[r2SCAN] Ca4ZnAl in P4/mmm, tetragonal: formation energy = -0.2 eV/atom
[HSE03] Ti8Ni2AgPd in I4/mmm, tetragonal: computed band gap = 0.0 eV
[MACE-MPA-0 (machine-learned potential)] Ta2W7 in P-3m1: volume = 16 Å³/atom
[r2SCAN] Rb2NaLiZn2O4 in Cm: mean distance from Li to its 4 nearest neighbours = 2.052 Å, mean distance from Na to its 4 nearest neighbours = 2.221 Å